- indium copper oxide (InCu7O4) (#10), +1.5% (100) biaxial strain: r²SCAN (remark: doubtful: the gap is so narrow that the bands may be inverted) hole mass (harmonic mean over directions) 0.967 m_e
- cubic Ag2O (#224), ε_biax = +1.6% in the (110) plane, all other strains zero: MACE-MPA-0+D3(BJ) (machine-learned potential) lowest optical phonon at the zone centre (negative if imaginary) 27.97 cm⁻¹
- Ge1 O8 Si2 Zr1 (#2): GW (G0W0 from PBE) calculated band gap 4.63 eV
- B1 LaSb, ε_biax = +1.5% in the (001) plane, all other strains zero: GGA-PBEsol (remark: doubtful) density of states within about 0.2 eV of the Fermi level 0.166 states/eV per atom
- samarium niobium vanadium oxide (Sm2NbVO8) (#82): SevenNet-0 (machine-learned potential) volume 13.2 Å³/atom
- indium aluminum arsenide (In2AlAs3) (#119), uniaxial strain ε = -3% along [110]: GGA-PBEsol energy relative to the unstrained cell 3.936 meV/atom, uniaxial stress, positive in tension -1.530 GPa
- ordered CdS0.5Te0.5 (#156), +3% (0001) biaxial strain: PBE+D4 energy relative to the unstrained cell 11.92 meV/atom, mean in-plane stress, positive in tension 2.094 GPa
- ScAuC2 (P4/nmm): PET-OMat-S (machine-learned potential) (remark: without LO-TO splitting) highest zone-center phonon 1458 cm-1
- C6 Si5 V1 (#115), pressure: 7.5 GPa: PET-OMat-S (machine-learned potential) volume 10.3 Å³/atom
- S2 Se1 Sn4 Te1 (#6), pressure: 3 GPa: LDA volume 24.1 Å³/atom
- iridium telluride (IrTe2) (#12), +1% (001) biaxial strain: GGA-PBEsol density of states within about 0.2 eV of the Fermi level 0.194 states/eV per atom, energy relative to the unstrained cell 2.872 meV/atom, mean in-plane stress, positive in tension 1.958 GPa
- Hf3 S4 Se2 (#164), +2% (0001) biaxial strain: PBE+D3(BJ) calculated band gap 0.41 eV